Simulation summary

Ba3V2O8 in R-3m, Cr substituting for V, 1 in 4
functional: MGGAC
net magnetic moment of the simulation cell (spin only): 1 μ_B
maximum local spin moment: 0.995 μ_B

cubic CuH3NCl in I213, substitutional S on the Cl site, 1 in 8
functional: r2SCAN
net magnetic moment of the simulation cell (spin only): 1 μ_B
maximum local spin moment: 0.204 μ_B

ScInAl2N4 in Pmm2, Zn substituting for Al (site 1 of 2), 1 in 8
functional: PBEsol+U
remark: doubtful
net magnetic moment of the simulation cell (spin only): 0.498 μ_B
maximum local spin moment: 0.056 μ_B

rhombohedral K2MgC2O6 in R-3m, substitutional Na on the Mg site, 1 in 4
functional: WC
remark: doubtful: the moment doesn't fit the electron count, so bands are partly filled on this k-mesh
net magnetic moment of the simulation cell (spin only): 0.613 μ_B
maximum local spin moment: 0.029 μ_B

rock-salt KBr in Fm-3m, neutral Br vacancy, 54-atom cell
functional: r2SCAN
net magnetic moment of the simulation cell (spin only): 1 μ_B
maximum local spin moment: 0.016 μ_B

monoclinic In8Te3Se3S2 in Pm, neutral S antisite on the In site (site 8 of 8), 32-atom cell
functional: r2SCAN+D3(BJ)
net magnetic moment of the simulation cell (spin only): 1 μ_B
maximum local spin moment: 0.429 μ_B

CdZn2S3 in Cm, neutral Zn vacancy (site 4 of 4), 36-atom cell
functional: PBEsol
remark: doubtful: the moment doesn't fit the electron count, so bands are partly filled on this k-mesh
net magnetic moment of the simulation cell (spin only): 0.500 μ_B
maximum local spin moment: 0.078 μ_B

VPdTe4, substitutional Fe on the vanadium site in a sheet, 1 in 6
functional: HISS
remark: doubtful
net magnetic moment of the simulation cell (spin only): 6.527 μ_B

triclinic VP2O7 in P1, neutral vacant O site (site 2 of 4), 40-atom cell
functional: r2SCAN
net magnetic moment of the simulation cell (spin only): 4 μ_B
maximum local spin moment: 0.791 μ_B

wurtzite-kesterite Ag2ZnSiS4, substitutional Cu on the Zn site, 1 in 4
functional: PBEsol
remark: doubtful: the moment doesn't fit the electron count, so bands are partly filled on this k-mesh
net magnetic moment of the simulation cell (spin only): 0.618 μ_B
maximum local spin moment: 0.138 μ_B

chalcopyrite silver aluminum telluride, substitutional Fe on the Ag site, 1 in 8
functional: r2SCAN
net magnetic moment of the simulation cell (spin only): 3 μ_B
maximum local spin moment: 2.866 μ_B

CsCu3O2 in P-3m1, Pt substituting for Cu, 11.1% Pt
functional: r2SCAN
remark: doubtful: the moment doesn't fit the electron count, so bands are partly filled on this k-mesh
net magnetic moment of the simulation cell (spin only): 0.810 μ_B
maximum local spin moment: 0.221 μ_B

tetragonal Mg6VFeO8 in P4/mmm, neutral vacant Mg site (site 3 of 3), 32-atom cell
functional: HSE06
net magnetic moment of the simulation cell (spin only): 12 μ_B
maximum local spin moment: 3.671 μ_B

cubic LiTaCoAl in F-43m, neutral Li antisite on the Ta site, 32-atom cell
functional: PBEsol
remark: doubtful: the moment doesn't fit the electron count, so bands are partly filled on this k-mesh
net magnetic moment of the simulation cell (spin only): 2.666 μ_B
maximum local spin moment: 0.269 μ_B

Cd5HgSe6 in R3, Bi substituting for Se (site 3 of 4), 1 in 12
functional: PBEsol
remark: doubtful: the moment doesn't fit the electron count, so bands are partly filled on this k-mesh
net magnetic moment of the simulation cell (spin only): 0.745 μ_B
maximum local spin moment: 0.189 μ_B

tetragonal sodium bismuth titanate in P4mm, neutral vacant Na site, 40-atom cell
functional: r2SCAN
remark: doubtful
net magnetic moment of the simulation cell (spin only): 0.185 μ_B
maximum local spin moment: 0.015 μ_B

monoclinic CaZn3F8 in Cm, neutral vacant F site (site 2 of 8), 36-atom cell
functional: r2SCAN+D3(BJ)-ATM
net magnetic moment of the simulation cell (spin only): 1 μ_B
maximum local spin moment: 0.098 μ_B

Hf3Zr2S4Se6, substitutional Bi on the Hf site (next to 6 Se) in a sheet, 1 in 6
functional: TASK
remark: doubtful: the moment doesn't fit the electron count, so bands are partly filled on this k-mesh
net magnetic moment of the simulation cell (spin only): 0.667 μ_B
maximum local spin moment: 0.095 μ_B

thortveitite-type indium germanate, substitutional Co on the Ge site, 1 in 8
functional: rVV10
net magnetic moment of the simulation cell (spin only): 5.001 μ_B
maximum local spin moment: 3.027 μ_B

Mn2CoAl in F-43m, Hg substituting for Al, 1 in 8
functional: BEEF-vdW
remark: doubtful: the moment doesn't fit the electron count, so bands are partly filled on this k-mesh
net magnetic moment of the simulation cell (spin only): 59.46 μ_B
maximum local spin moment: 3.286 μ_B

rhombohedral La2CoAlO6 in R-3, substitutional Zn on the Co site, 1 in 4
functional: r2SCAN+rVV10
net magnetic moment of the simulation cell (spin only): 13 μ_B
maximum local spin moment: 3.126 μ_B

monoclinic Mg3Cd2Zn3Se8 in Pm, substitutional Sb on the Se site (site 7 of 8), 1 in 16
functional: LDA
remark: doubtful: the moment doesn't fit the electron count, so bands are partly filled on this k-mesh
net magnetic moment of the simulation cell (spin only): 0.556 μ_B
maximum local spin moment: 0.283 μ_B

RbCO2 in Pbam, F substituting for O (site 1 of 2), 1 in 16
functional: PBEsol
net magnetic moment of the simulation cell (spin only): 1 μ_B
maximum local spin moment: 0.140 μ_B

orthorhombic CdHg2S3 in Cmc21, substitutional Cu on the Hg site, 1 in 12
functional: r2SCAN+D4
remark: doubtful
net magnetic moment of the simulation cell (spin only): 0.472 μ_B
maximum local spin moment: 0.172 μ_B

β-lutetium pyrosilicate, substitutional Ta on the Lu site, 1 in 6
functional: OFR2
net magnetic moment of the simulation cell (spin only): 2 μ_B
maximum local spin moment: 1.368 μ_B

rhombohedral IrCo in R3m, substitutional Ru on the Co site (site 4 of 4), 6.25% Ru
functional: r2SCAN+rVV10
remark: not the ground state; doubtful: differences from other cells or methods may come from unequal k-meshes, smearings or other settings
net magnetic moment of the simulation cell (spin only): 33.25 μ_B

6H-silicon carbide in P63mc, substitutional Cr on the Si site (site 3 of 3), 1 in 24
functional: r2SCAN+rVV10
net magnetic moment of the simulation cell (spin only): 2 μ_B
maximum local spin moment: 1.823 μ_B

orthorhombic magnesium metasilicate perovskite, substitutional In on the Mg site, 1 in 8
functional: PBEsol
net magnetic moment of the simulation cell (spin only): 0.926 μ_B
maximum local spin moment: 0.245 μ_B

chalcopyrite copper gallium telluride, substitutional Mn on the Ga site, 1 in 10
functional: r2SCAN
remark: doubtful: the moment doesn't fit the electron count, so bands are partly filled on this k-mesh
net magnetic moment of the simulation cell (spin only): 4.751 μ_B
maximum local spin moment: 4.401 μ_B

Sr6SeTe5 in C2/m, neutral Sr vacancy (site 1 of 2), 36-atom cell
functional: HISS
remark: doubtful
net magnetic moment of the simulation cell (spin only): 2 μ_B

orthorhombic InAsS3 in Pnma, substitutional Si on the As site, 1 in 8
functional: r2SCAN+D4
remark: doubtful
net magnetic moment of the simulation cell (spin only): 0.333 μ_B
maximum local spin moment: 0.037 μ_B

tetragonal Ba3VO5 in I4/mcm, neutral vacant Ba site (10-fold site), 36-atom cell
functional: r2SCAN+D3(BJ)-ATM
net magnetic moment of the simulation cell (spin only): 2 μ_B
maximum local spin moment: 0.730 μ_B